Crystal; Symmetry; System; Method; Heat of formation [eV/atom]
HfRh2AsP; P3m1, trigonal; 3:3 superlattice; DFT (r2SCAN); -0.88